| Crystal | System | Method | Remark | Result |
|---|---|---|---|---|
| amorphous Ga-Zn-O with Ga:Zn = 1:5 | Zn atom (bonded to 4 O at 1.90 to 2.07 Å) (the lower in coupling of 2 such), melt-quench model no. 5, without defects | r2SCAN meta-GGA | such values missed their lab check; a learned potential made the glass | quadrupole coupling C_Q of ⁶⁷Zn 22.3 MHz; field-gradient asymmetry η 0.87 |
| amorphous Ga-Zn-O with Ga:Zn = 1:2 | Zn atom (bonded to 4 O; 2.83 Å from the defect) at interstitial H (charge -1; as H on metal; nearest metals Zn at 1.7 Å, Ga at 1.8 Å, Ga at 2.7 Å, Zn at 2.8 Å and Zn at 3.0 Å) | LAK on r2SCAN geometries | such values missed their lab check; a learned potential made the glass; usually not the lowest form at this charge; includes a lasting rearrangement of the glass | quadrupole coupling C_Q of ⁶⁷Zn -19.7 MHz |